Calculated properties

According to TPSSh, RbNaAg₂Se₂ (space group P3̄m1) has a computed band gap of 0.75 eV.